{"formula": "melt-quenched amorphous Al0.6Hf0.4O1.17N0.35", "xc": "r2SCAN+rVV10", "remark": "a learned potential made the glass", "mass per unit volume [g/cm^3]": 6.234, "Young's modulus [GPa]": 159, "avg. CN of cations": 5.04, "average bond distance [Å]": 1.963, "energy of formation from the elements [eV atom⁻¹]": -2.94}
{"formula": "melt-quenched amorphous ZrO2-MgO (molar ratio 58:42)", "xc": "r2SCAN with HSE06's shift", "remark": "a learned potential made the glass", "calculated E_g (Tauc) [eV]": 5.25, "refractive index (633 nm)": 2.019}
{"formula": "amorphous Ti71Si21Ge8 oxide", "xc": "r2SCAN meta-GGA", "remark": "a learned potential made the glass", "static relative permittivity ε_r": 15.5}
{"formula": "amorphous Sb22Si19Ge12Te47", "xc": "r2SCAN+rVV10", "remark": "a learned potential made the glass", "mass per unit volume [g/cm^3]": 5.138, "Young's modulus [GPa]": 26.9, "average CN": 2.89, "average bond distance [Å]": 2.666, "energy of formation from the elements [eV atom⁻¹]": 0.0514}